Calculated properties

bare W(110) versus amorphous Si3N4 with 4.3 NH2 and 4.3 NH per nm², initial uptake of Mo(CO)6 after the inhibitor pyrrole (100 Pa; a layer with a one-molecule gap in each cell wherever it stays), precursor at 10 Pa | transition-state theory on optB88-vdW//r2SCAN+rVV10 (no better than guessing on published processes) (remark: r2SCAN+rVV10 missed its lab check on sticking probabilities; first steps on ideal surfaces, not a film's selectivity; one patch of a glass that a learned potential made; the slab has a lower form; this approach missed its lab check on selectivity; uptake on Si3N4 is rough; uptake on W(110) is rough) | log10 of the uptake rate on W(110) over that on Si3N4 (150 °C): 6.0 | log10 of the uptake rate on W(110) over that on Si3N4 (250 °C): 3.9